PBEsol predicts that tetragonal Al₂NiNb (I-4m2) has an average volume per atom of 14.5 Å³ per atom.